{"formula": "Zr₃In₂Al", "sg": "P4/mmm", "case": "Tl at the Al position, substitution level 1/4", "xc": "HSE", "density of states within about 0.4 eV of the Fermi level [states/eV per atom]": 0.487}
{"formula": "Fe₂CoNi₄", "sg": "I4/mmm", "xc": "GGA-PBEsol", "density of states within about 0.4 eV of the Fermi level [states/eV per atom]": 1.342, "spin polarisation near the Fermi level [%]": -37.10, "largest spin moment on one atom [μB]": 2.445}
{"formula": "FeSi", "sg": "Pm-3m", "xc": "r2SCAN+rVV10", "remark": "doubtful: the average over energy may be far from the value at the Fermi level itself, and can even change the other way", "density of states within about 0.4 eV of the Fermi level [states/eV per atom]": 0.458}
{"formula": "Ni2Ge", "sg": "P63/mmc", "case": "Mo substituting for Ge, 16.7% Mo", "xc": "HSE", "density of states within about 0.4 eV of the Fermi level [states/eV per atom]": 0.369}
{"formula": "Mo₂As₂P", "sg": "Imm2", "xc": "r2SCAN+D3(BJ)-ATM", "density of states within about 0.4 eV of the Fermi level [states/eV per atom]": 0.244}
{"formula": "CuSn₂Sb₃", "sg": "Cc", "xc": "DFT-LDA", "density of states within about 0.4 eV of the Fermi level [states/eV per atom]": 0.161}
{"formula": "Ba2N2At", "sg": "P-1", "case": "Ca substituting for Ba, 1 in 12", "xc": "GGA-PBEsol", "density of states within about 0.4 eV of the Fermi level [states/eV per atom]": 0.402}
{"formula": "Sr₆PtBi₂", "sg": "P-62m", "xc": "rMS-RPBEl", "density of states within about 0.4 eV of the Fermi level [states/eV per atom]": 0.602}
{"formula": "Ti₃Ir₂In₃", "sg": "P-62m", "case": "Mo at the Ti position, substitution level 1/9", "xc": "HSE", "density of states within about 0.4 eV of the Fermi level [states/eV per atom]": 0.265}
{"formula": "Ir3Si", "sg": "I4/mcm", "case": "Ge substituting for Si, 12.5% Ge", "xc": "HISS", "density of states within about 0.4 eV of the Fermi level [states/eV per atom]": 0.343}
{"formula": "LiMn₃S₄F₂", "sg": "P-3m1", "xc": "r2SCAN+rVV10", "density of states within about 0.4 eV of the Fermi level [states/eV per atom]": 0.260, "spin polarisation near the Fermi level [%]": 92.78, "largest spin moment on one atom [μB]": 4.314}
{"formula": "Hf₂ZrC₃", "sg": "C2/m", "xc": "r²SCAN", "density of states within about 0.4 eV of the Fermi level [states/eV per atom]": 0.130}
{"formula": "Zr₆NO", "sg": "R-3", "case": "neutral missing O atom, supercell of 32 atoms", "xc": "BLYP", "density of states within about 0.4 eV of the Fermi level [states/eV per atom]": 0.791}
{"formula": "CaMgIn", "sg": "P4/nmm", "case": "Zn at the Mg position, substitution level 1/16", "xc": "r²SCAN", "density of states within about 0.4 eV of the Fermi level [states/eV per atom]": 0.476}
{"formula": "LaGaAl₃", "sg": "I4mm", "case": "neutral La on the Al site (4-fold site), supercell of 45 atoms", "xc": "OFR2", "density of states within about 0.4 eV of the Fermi level [states/eV per atom]": 0.472}
{"formula": "Mo₄ReS₈Se₂", "sg": "Cm", "xc": "rVV10", "density of states within about 0.4 eV of the Fermi level [states/eV per atom]": 0.491, "shear modulus (Hill average) [GPa]": 27.99, "Young's modulus (Hill average) [GPa]": 69.45, "Poisson's ratio (Hill average)": 0.241}
{"formula": "HfTa₂Nb₂", "sg": "R-3m", "xc": "r2SCAN+SOC", "density of states within about 0.4 eV of the Fermi level [states/eV per atom]": 1.298}
{"formula": "Ba₂Pd₄Sn₃Bi", "sg": "C222", "case": "Pb at the Sn position (5-fold site), substitution level 1/9", "xc": "mBEEF", "density of states within about 0.4 eV of the Fermi level [states/eV per atom]": 0.480}
{"formula": "SrAg3Ga9", "sg": "P-1", "case": "neutral Ga vacancy (site 4 of 5), 26-atom cell", "xc": "OFR2", "remark": "doubtful: a label or description may not fit the structure that was computed", "density of states within about 0.4 eV of the Fermi level [states/eV per atom]": 0.329}
{"formula": "Mg8Pt2Bi3", "sg": "Cmmm", "xc": "GGA-PBEsol", "density of states within about 0.4 eV of the Fermi level [states/eV per atom]": 0.336, "shear modulus (Hill average) [GPa]": 21.29, "Young's modulus (Hill average) [GPa]": 55.71, "Poisson's ratio (Hill average)": 0.308, "longitudinal speed of sound in a polycrystal [km/s]": 3.408, "transverse speed of sound in a polycrystal [km/s]": 1.795}
{"formula": "BaNi₂Cu₃", "sg": "Cmcm", "case": "neutral missing Ba atom, supercell of 24 atoms", "xc": "GGA-PBEsol", "remark": "doubtful: the average over energy may be far from the value at the Fermi level itself, and can even change the other way", "density of states within about 0.4 eV of the Fermi level [states/eV per atom]": 0.819}
{"formula": "Ni3CuAl4", "sg": "Pmmm", "case": "Au substituting for Cu, 1 in 4", "xc": "r2SCAN+SOC", "density of states within about 0.4 eV of the Fermi level [states/eV per atom]": 0.332}
{"formula": "Ba₃Al₅", "sg": "P6₃/mmc", "xc": "MS-B86bl", "density of states within about 0.4 eV of the Fermi level [states/eV per atom]": 0.433}
{"formula": "Lu₄Ru₇Ge₆", "sg": "Im-3m", "case": "neutral missing Lu atom, supercell of 34 atoms", "xc": "r²SCAN", "density of states within about 0.4 eV of the Fermi level [states/eV per atom]": 0.750}